DFT results

Sr-Ta-Ir-Al compound SrTaIr2Al (I-4m2, tetragonal), in the unit cell of SrHfIr2Al
functional: r2SCAN
bulk resistivity × MFP, c direction: 19.95 10⁻¹⁶ Ω m²

D03 Fe3Ge, uniaxial strain ∥ [111]: -2.4%
functional: PBEsol
calculated electronic band gap: 0.00 eV

cadmium antimonide CdSb2 (Pna21, orthorhombic)
functional: GAM
mean atomic volume: 39.5 Å³/atom

Sc4IrAu (P4/mmm), on the lattice of Ti4IrAu
functional: r2SCAN
remark: doubtful: a missing or small moment may come from starting with too little spin, or none
net magnetization: 0.00 μ_B/atom

Sr2SeH2 (I4/mmm), +4.5% shear strain between [110] and [001]
functional: r2SCAN
average nearest-neighbour interatomic distance: 2.597 Å
shortest bond length from Se to its first coordination sphere: 3.217 Å
distance from Se to its farthest first-shell neighbor: 3.429 Å

calcium magnesium vanadium iodide CaMgVI6 (P312, trigonal)
functional: rev-vdW-DF2
mean atomic volume: 35.3 Å³/atom

magnesium silicide Mg2Si (Fm-3m, cubic), -2% (111) biaxial strain
functional: sX-LDA
remark: doubtful: the gap is so narrow that the bands may be crossed or inverted
calculated min. direct gap: 2.017 eV
measured: unstrained Mg2Si (fluorite, Fm-3m): smallest direct gap = 2.1 eV (Γ15 to Γ1 transition, from optical spectra)

Fr2Au6Se3S (Cm, monoclinic)
functional: PBEsol
remark: without LO-TO splitting
highest-frequency Γ mode without LO–TO splitting: 334 cm-1

Y2H2SOSe2 (Pm, monoclinic)
functional: r²SCAN+D3(BJ)
me*: 1.32 m0

Ga6AsP2Sb3 (C2/m, monoclinic), in the unit cell of In6AsP2Sb3
functional: HSE06
D(E) averaged from about 0.4 eV below to about 0.4 eV above EF: 0.361 states/eV per atom

cadmium zinc sulfide Cd4ZnS5 (I-4m2, tetragonal)
functional: PET-OMat-S+D3(BJ) (machine-learned potential)
ΔEf: -0.71 eV per atom

Y2C3N6 (C2/m), -2.4% biaxial strain in the (001) plane
functional: PBEsol
static dielectric constant κ: 11.0